Computed values

We ran PBEsol ΔSCF on r2SCAN+rVV10 geometries on a C atom (in C9H24HfN3; bonded to 3 H and N; one of 3 alike) of the adsorbed product of the step O-H* + Hf(NEtMe)4 → O-Hf(NEtMe)3* + HNEtMe on amorphous SiO₂ with 4.1 OH groups/nm² (coverage 0.69 per nm²) (remark: not checked against measurements; one small patch, and a learned potential made the glass; the surface is metastable, as it has a lower form; the product may have lower forms) and found that its core-level C 1s binding-energy shift (relative to C bonded to 3 H and N in gaseous Hf(NEtMe)4) is 0.36 eV.
When a C atom (in C4H12N2Zr; bonded to 3 H and N; one of 4 alike) of the adsorbed product of the step O-H* + O-Zr(NMe2)3* → (O)2Zr(NMe2)2* + HNMe2 (earlier: Zr(NMe2)4 binds at O-H and loses NMe2 as HNMe2) on (0001)-oriented α-Al₂O₃ with its surface hydroxylated to 15.3 bridging OH per nm² (coverage 0.73 per nm²) is calculated with PBEsol ΔSCF on r2SCAN+rVV10 geometries (remark: not checked against measurements; the product may have lower forms), the core-level C 1s binding-energy shift (relative to C bonded to 3 H and N in gaseous Zr(NMe2)4) is -1.22 eV.
We ran PBEsol ΔSCF on r2SCAN+rVV10 geometries on a C atom (in C2HF3O2; bonded to 2 O and C, and to Si of the surface) of reacted CF3COOH (inserted into a surface Si-Si bond) on Si(100)-(2×1), with one Cl on each dimer atom (coverage 0.85 per nm²) (remark: not checked against measurements; other products may be lower) and found that its core-level C 1s binding-energy shift (relative to C bonded to 2 O and C in gaseous CF3COOH) is -3.23 eV.
We ran HSE06 ΔSCF on r2SCAN+rVV10 geometries on a C atom (in C4H10Al; bonded to 3 H and C; one of 2 alike) of the adsorbed product of the step O-H* + AlEt3 → O-AlEt2* + C2H6 on amorphous HfO₂ with 6.7 OH groups/nm² (coverage 0.84 per nm²) (remark: not checked against measurements; one small patch, and a learned potential made the glass; the product may have lower forms) and found that its core-level C 1s binding-energy shift (relative to C bonded to 3 H and C in gaseous AlEt3) is -1.44 eV.
We ran RPBE ΔSCF on r2SCAN+rVV10 geometries on a C atom (bonded to 2 H and C, and to 2 Ru of the surface; one of 2 alike) of intact adsorbed (2,4-dimethylpentadienyl)(ethylcyclopentadienyl)ruthenium on pristine RuAl(110) (coverage 1.00 per nm²) (remark: not checked against measurements; partly dissociated, with a bond stretched by over 18%) and found that its core-level C 1s binding-energy shift (relative to C bonded to 2 H, C and Ru in gaseous Ru(EtCp)(dmpd), after adding the adsorbate-free surface's work function) is -0.21 eV.
We ran RPBE ΔSCF on r2SCAN+rVV10 geometries on a C atom (bonded to 2 O and C) of intact adsorbed EtCOOH on Ru(0001), with a quarter layer of O in hcp hollows (2×2) (coverage 0.99 per nm²) (remark: not checked against measurements) and found that its core-level C 1s binding-energy shift (relative to C bonded to 2 O and C in gaseous EtCOOH, after adding the adsorbate-free surface's work function) is -2.29 eV.
We ran HSE06 ΔSCF on r2SCAN+rVV10 geometries on a C atom (bonded to H, 2 C and Zr; one of 5 alike) of intact adsorbed ZrCp(NMe2)3 on amorphous InGaZnO₄ with 6.9 OH groups/nm² (coverage 0.86 per nm²) (remark: not checked against measurements; one small patch, and a learned potential made the glass; the surface is metastable, as it has a lower form; at best metastable, as a reacted form is lower) and found that its core-level C 1s binding-energy shift (relative to C bonded to H, 2 C and Zr in gaseous ZrCp(NMe2)3) is 0.26 eV.
When a C atom (bonded to 2 O, and to 2 Mo of the surface) of intact adsorbed CO2 on pristine molybdenum (110) substrate (coverage 0.89 per nm²) is calculated with r2SCAN ΔSCF on r2SCAN+rVV10 geometries (remark: not checked against measurements; at best metastable, as a reacted form is lower), the core-level C 1s binding-energy shift (relative to C bonded to 2 O in gaseous CO2, after adding the adsorbate-free surface's work function) is -7.44 eV, the initial-state part of the C 1s shift (relative to C bonded to 2 O in gaseous CO2, after adding the adsorbate-free surface's work function) is -1.59 eV and the final-state (screening) part of the C 1s shift (relative to C bonded to 2 O in gaseous CO2, after adding the adsorbate-free surface's work function) is -5.85 eV.
When a C atom (bonded to 3 F and C) of intact adsorbed CF3COOH on bare Ir(111) (coverage 0.98 per nm²) is calculated with r2SCAN ΔSCF on r2SCAN+rVV10 geometries (remark: not checked against measurements), the core-level C 1s binding-energy shift (relative to C bonded to 3 F and C in gaseous CF3COOH, after adding the adsorbate-free surface's work function) is -2.63 eV, the initial-state part of the C 1s shift (relative to C bonded to 3 F and C in gaseous CF3COOH, after adding the adsorbate-free surface's work function) is -0.24 eV and the final-state (screening) part of the C 1s shift (relative to C bonded to 3 F and C in gaseous CF3COOH, after adding the adsorbate-free surface's work function) is -2.39 eV.
When a C atom (bonded to 3 H and C) of intact adsorbed acetic acid on bare monoclinic ZrO2(-111) (coverage 0.75 per nm²) is calculated with r2SCAN ΔSCF on r2SCAN+rVV10 geometries (remark: not checked against measurements; at best metastable, as a reacted form is lower), the core-level C 1s binding-energy shift (relative to C bonded to 3 H and C in gaseous AcOH) is -1.33 eV, the initial-state part of the C 1s shift (relative to C bonded to 3 H and C in gaseous AcOH) is 0.08 eV and the final-state (screening) part of the C 1s shift (relative to C bonded to 3 H and C in gaseous AcOH) is -1.41 eV.
We ran PBEsol ΔSCF on r2SCAN+rVV10 geometries on a C atom (in C8H10O2Ru; bonded to 3 C and Ru; one of 2 alike) of the adsorbed product of the step Ru(dmbd)(CO)3 → Ru(dmbd)(CO)2* + CO* (dmbd = 2,3-dimethylbutadiene) on pristine cobalt (0001) substrate (coverage 1.19 per nm²) (remark: not checked against measurements; the product may have lower forms; a charge-transfer final state, so the main line may lie higher) and found that its core-level C 1s binding-energy shift (relative to C bonded to 3 C and Ru in gaseous Ru(dmbd)(CO)3, after adding the adsorbate-free surface's work function) is -1.32 eV.
When a C atom (bonded to H and 2 C, and to Si of the surface; C-C 1.47 to 1.57 Å, C-surface Si 1.95 Å) of intact adsorbed aniline on clean (0001) surface of β-Si₃N₄ (coverage 0.67 per nm²) is calculated with PBEsol ΔSCF on r2SCAN+rVV10 geometries (remark: not checked against measurements; the surface is metastable, as it has a lower form), the core-level C 1s binding-energy shift (relative to C bonded to H and 2 C in gaseous aniline, 1.39 and 1.39 Å from its heavy neighbours) is 0.29 eV.
When a C atom (bonded to 3 H and Al; one of 2 alike) of intact adsorbed AlMe2(OiPr) on pristine TiN(100) (coverage 0.86 per nm²) is calculated with r2SCAN ΔSCF on r2SCAN+rVV10 geometries (remark: not checked against measurements; the hole is probably overscreened in this small cell), the core-level C 1s binding-energy shift (relative to C bonded to 3 H and Al in gaseous AlMe2(OiPr), after adding the adsorbate-free surface's work function) is -2.27 eV and the final-state (screening) part of the C 1s shift (relative to C bonded to 3 H and Al in gaseous AlMe2(OiPr), after adding the adsorbate-free surface's work function) is -2.05 eV.